Simulation summary

Q: What does r2SCAN give for the Nb-V-W compound NbVW₄ [P4/mmm]?
A: The reflectance (450 nm) is 55 %, the reflectance (550 nm) is 55 %, the reflectance (633 nm) is 57 % and the reflectance (650 nm) is 58 %.

Q: What does r2SCAN give for the strontium yttrium ruthenium silicide SrYRu₂Si₂ [P4mm]?
A: The reflectance (450 nm) is 38 %, the reflectance (550 nm) is 42 %, the reflectance (633 nm) is 40 % and the reflectance (650 nm) is 39 %.

Task: estimate the r2SCAN result for MnRh3Ge2 [P63/mmc].
Answer: reflectance (450 nm) 47 %, reflectance (550 nm) 52 %, reflectance (633 nm) 56 % and reflectance (650 nm) 57 %

Task: estimate the r²SCAN+rVV10 result for Ag₄SiTe₅ [I4].
Answer: reflectance (450 nm) 34 %, reflectance (550 nm) 34 %, reflectance (633 nm) 37 % and reflectance (650 nm) 38 %